Computed values

| Compound | Space group | Theory | Remark | top zone-centre optical mode [cm⁻¹] |
|---|---|---|---|---|
| Ba2F5O8Si2Y3 | No. 32 | r2SCAN meta-GGA | without LO-TO splitting | 1000 |
| S4SeSr5 | No. 12 | r²SCAN+rVV10 | without LO-TO splitting | 245 |
| MnNbO6V | No. 8 | r²SCAN+U | without LO-TO splitting | 862 |
| GdTi2O5 | Pbam | r²SCAN+U | without LO-TO splitting | 836 |
| H2Na3O6Os | No. 11 | r2SCAN meta-GGA | without LO-TO splitting | 3580 |
| Ag2Cr2S6Sn | No. 12 | r2SCAN meta-GGA | without LO-TO splitting | 398 |
| Cu2EuGe2 | No. 139 | r2SCAN meta-GGA | without LO-TO splitting | 221 |
| C4H10CaN2O5 | No. 2 | r²SCAN+rVV10 | without LO-TO splitting | 3556 |
| Mn3Rb2Se4 | No. 72 | r²SCAN+rVV10 | without LO-TO splitting | 254 |
| Cs2CoO3 | Cmce | r²SCAN+U | without LO-TO splitting | 717 |
| Ba3WO6 | P21/c | r2SCAN meta-GGA | without LO-TO splitting | 787 |
| ungemachite (K3Na8Fe(NO3)2(SO4)6·6H2O) | - | r²SCAN+U+rVV10 | without LO-TO splitting | 3531 |
| scandium arsenate | No. 63 | r2SCAN meta-GGA | without LO-TO splitting | 922 |
| La2O6ScV | No. 14 | r²SCAN+U | without LO-TO splitting | 689 |
| ErSF | P4/nmm | r2SCAN meta-GGA | without LO-TO splitting | 379 |
| lithium hydrogen sulfate | No. 14 | r²SCAN+rVV10 | without LO-TO splitting | 3055 |
| AgBiO8Se2 | No. 82 | r2SCAN meta-GGA | without LO-TO splitting | 804 |
| CoMnO6W | No. 163 | r²SCAN+U | without LO-TO splitting | 800 |
| GePdS | No. 29 | r2SCAN meta-GGA | without LO-TO splitting | 353 |
| half-Heusler HfIrSb | No. 216 | r2SCAN meta-GGA | without LO-TO splitting | 175 |
| Ba2ZnPN | P21/m | r²SCAN+rVV10 | without LO-TO splitting | 542 |
| Li6GeBr8 | Fm-3m | r2SCAN meta-GGA | without LO-TO splitting | 348 |
| Li(O2)4 | R-3m | r2SCAN meta-GGA | without LO-TO splitting | 1580 |
| CaF5Sc | No. 15 | r2SCAN meta-GGA | without LO-TO splitting | 590 |
| YInSe3 | R3m | r²SCAN+rVV10 | without LO-TO splitting | 249 |
| C3H12Li2N6O7S | No. 15 | r²SCAN+rVV10 | without LO-TO splitting | 3597 |
| ClI2Rb3 | No. 164 | r²SCAN+rVV10 | without LO-TO splitting | 129 |
| Ba3InSe4Br | I4/mcm | r²SCAN+rVV10 | without LO-TO splitting | 239 |
| Al3Mg2S8Ti | No. 166 | r2SCAN meta-GGA | without LO-TO splitting | 413 |
| Ca2OsO6 | P42/mnm | r2SCAN meta-GGA | without LO-TO splitting | 847 |
| Ra3S5Ti | No. 140 | r²SCAN+rVV10 | without LO-TO splitting | 465 |
| CoPt7 | No. 225 | r2SCAN meta-GGA | without LO-TO splitting | 205 |